| Formula | Space group | System | Method | Result |
|---|---|---|---|---|
| In2Te | - | (100)-oriented film, about 9 Å thick, with thallium in place of the outermost indium | PBEsol | average nearest-neighbor distance 3.001 Å; separation of the outermost nuclei along the surface normal 7.989 Å; nearest-neighbor distance between a substituted site and the rest of the film 3.069 Å |
| tetragonal PtCoCu2 | I-4m2 | - | HSE06 | calculated bandgap 0.00 eV |
| monoclinic Au2Ag7Ga2(110) slab | C2/m | 4.6 Å thick | LDA | density of states within about 0.2 eV of the Fermi energy 0.323 states/eV per atom |
| orthorhombic In3S4 | Cmmm | - | HSE06 | density of states within about 0.4 eV of the Fermi energy 0.118 states/eV per atom |